Calculations on AlTa$_{2}$O$_{6}$ (P4$_{2}$/mnm) (gap: HSE06, wavelength: 589, thickness: 500) with an independent-particle absorption spectrum (r²SCAN, shifted to HSE06's gap) yield a calculated absorption onset relative to the band gap of 0.07 eV, a refractive index at 589 nm of 1.89 and a birefringence at a wavelength of 589 nm of 0.137.
With DFT (r2SCAN), we obtain for InGeTe$_{3}$ (R$\bar{3}$) a bulk modulus of 19 GPa.